First-principles data

## type-II clathrate Na3Si17
r2SCAN results
optical dielectric constant (real part, 633 nm): 8.4
optical dielectric constant (imaginary part, 633 nm): 1.3

## C9H6F3N (P21/c)
r²SCAN+rVV10 results
avg. Bader vol. (C): 9.5 Å³
avg. Bader vol. (H): 5.9 Å³
avg. Bader vol. (N): 21.3 Å³
avg. Bader vol. (F): 14.8 Å³

## BaAgCdCl6 (C2)
r²SCAN+rVV10 shifted to the HSE06 gap results
n(589 nm) at 30° from the a axis: 1.70
refractive index n along [010] at λ = 589 nm: 2.00
refractive index at 589 nm at 35° to the c axis: 2.07

## KMgCl2F (P4/mmm)
r²SCAN + spin-orbit coupling results
VB spin splitting: 0.00 meV
spin-splitting coefficient αVB: 0.00 eV Å
magnitude of the conduction-band spin splitting: 0.00 meV
spin-splitting coefficient αCB: 0.00 eV Å